Simulation summary

crystal & case & theory & remark & Ru 3d5/2 binding energy (referenced to the Fermi level, calibrated to one measured line) [eV] & Ru 3d5/2 core-level shift with respect to the substrate line [eV] \\
\hline
clean Ru(0001) & surface Ru atom (bonded to 9 Ru, and to F of the adsorbate; level with the adsorbate-free surface's top heavy atom; one of 6 alike) beside reacted F2 (split into 2 × F (on Ru)), surface coverage 0.99 nm⁻² & RPBE ΔSCF on r²SCAN+rVV10 geometries & its lab check passed, but had no case like this; other products may be lower & 279.75 & -0.25 \\